Simulation summary

Ni at the Σ3 (111)[1-10] symmetric tilt grain boundary (coherent twin) in fcc Rh, substituting for Rh, 3.2 solute atoms per nm²
functional: LDA
remark: the functionals differ on the solute's moment
magnetic moment of the Ni solute: 0.00 μB